Calculated properties

IrF6(g) + 3 H2O(g) → Ir(s) + 3/2 O2(g) + 6 HF(g)
functional: CCSD(T) with measured sublimation enthalpies
change in enthalpy on reaction, ΔH, at 298 K: -0.34 eV

AlN, layered hexagonal, buckling suppressed by constraint, cation-site dopants Zn (16.7%) and Si (16.7%), clamped to the wurtzite phase's (0001) plane at -3% biaxial strain, one quasi-random Al32Zn8Si8N48 cell
functional: DFT-LDA
remark: not checked against measurements
a lattice parameter: 2.987 Å
cell length c: 5.045 Å

EtOH adsorbed on bare diamond(100), with symmetric dimers (2×1), coverage 0.99 per nm², intact
functional: ωB97M-V//r2SCAN+rVV10
remark: the same calculation in r2SCAN+rVV10 missed its lab check; at best metastable, as a reacted form is lower in r2SCAN+rVV10
electronic adsorption energy ΔE_ads, exothermic negative: -0.41 eV

gas-phase dissociative electron attachment e⁻ + PtCl2(tmeda) → PtCl2⁻ + tmeda, tmeda: tetramethylethylenediamine
functional: PBE0-D3(BJ)//ωB97X-D3(BJ)
remark: not checked against measurements
Eth (thermochemical, 0 K): -0.17 eV